Computed values

- NaAuRe2O8 (I-4): PBEsol electron effective mass m* 0.71 m0
- MgCd2HgSe4 (Cm): GLLB-SC electron effective mass m* 0.12 m0
- GaAlN2 (P3m1), -1% uniaxial strain along [0001]: LDA electron effective mass m* 0.27 m0
- Ti2Si3C5 (P3m1), +2.4% uniaxial strain along [1-100], other dimensions held: PBEsol electron effective mass m* 0.83 m0
- Al5P3N2 (R3m): r2SCAN (remark: doubtful: the gap is so narrow that the bands may be inverted) electron effective mass m* 0.21 m0
- Hf2ZrS6, two-dimensional crystal: rev-vdW-DF2 (remark: doubtful) electron effective mass m* 0.45 m0
- ZnCdW2O8 (P2): PBE electron effective mass m* 1.71 m0
- YScGaN3 (Imm2), using the YScAlN3 cell parameters: PBEsol electron effective mass m* 0.33 m0
- Mg5S2Se2Te (R3m): PBEsol electron effective mass m* 0.21 m0
- In2GaAlO6 (Cm), +2% biaxial strain in the (001) plane, other dimensions held: LAK electron effective mass m* 0.25 m0
- Li5PO (F-43m): PBE electron effective mass m* 0.13 m0
- CuZn2InSe4 (I-42m), at 0.5 GPa: PBE (remark: doubtful: the gap is so narrow that the bands may be inverted) electron effective mass m* 0.03 m0
- GeBi2Te4 (R-3m), at 3 GPa: rev-vdW-DF2 (remark: doubtful) electron effective mass m* 0.12 m0
- InGaS2, sheet: LDA electron effective mass m* 0.21 m0
- In2Ga2Al3As7 (I-4m2): r2SCAN electron effective mass m* 0.08 m0
- Bi2Te2Se, two-dimensional crystal, both in-plane lattice constants changed by +0.8%: WC electron effective mass m* 0.09 m0
- HfZrO4 (Pc), -4.5% biaxial strain in the (001) plane: PBEsol electron effective mass m* 1.02 m0
- GeSi5N8 (I-4): PBEsol electron effective mass m* 0.65 m0
- tetragonal BaTiO3 (P4mm), ε_biax = -3% in the (100) plane: LDA (remark: doubtful) electron effective mass m* 0.52 m0 [measured: BaTiO3 (P4mm): electron mass 6.5 m_e (n-type)]
- Cs2LiIrC6N6 (Fm-3m), +1.2% biaxial strain in the (001) plane: PBEsol electron effective mass m* 0.56 m0
- GaAl3As4 (Cc): r2SCAN (remark: doubtful) electron effective mass m* 0.35 m0
- CaSrTi2O6 (Pmm2), using the CaSrHf2O6 cell parameters: r2SCAN+rVV10 (remark: doubtful) electron effective mass m* 0.90 m0
- CsPbBr2I (Amm2): r2SCAN electron effective mass m* 0.19 m0
- Mg2Cd6S3Se5 (Cm): PBE electron effective mass m* 0.11 m0
- Pb2CaI6 (P3m1), +0.75% biaxial strain in the (0001) plane: LDA electron effective mass m* 0.31 m0
- CaCl2, two-dimensional crystal, ΔL/L0 = +3% along the in-plane direction orthogonal to a shortest lattice vector, other dimensions clamped: PBEsol (remark: doubtful) electron effective mass m* 0.99 m0
- rhombohedral FeF3 (R-3c), strained +3.38% in shear between [11-20] and [1-100]: PBEsol (remark: doubtful) electron effective mass m* 5.23 m0
- Cd3ZnSe4 (P3m1), -1.5% biaxial strain in the (0001) plane: PBEsol electron effective mass m* 0.06 m0
- HfTi3O8 (C2/m), uniaxial strain ε = -0.8% along [001]: GFN1-xTB (tight binding) (remark: doubtful) electron effective mass m* 1.30 m0
- Ag2InGaS4 (I-4), strained +5.4% in shear between [001] and [100]: PBE electron effective mass m* 0.11 m0
- Ba2HfZrO6 (Fm-3m), ε_biax = -3% in the (001) plane: PBEsol electron effective mass m* 0.45 m0
- Ge2SeTe (Pmn2_1), strained +2.25% in shear between [001] and [010]: LDA electron effective mass m* 0.31 m0